compound & space group & system & method & result \\
\hline
AlAgY & #189 & (10$\bar{1}$0) surface, 12.4 Å film & PBEsol & computed band gap 0.00 eV \\
Cu$_{4}$Sr$_{2}$GeAs$_{3}$ & #115 & neutral N interstitial defect, 30-atom cell, from the pure elements & PET-OMat-S (machine-learned potential) & formation energy 0.97 eV \\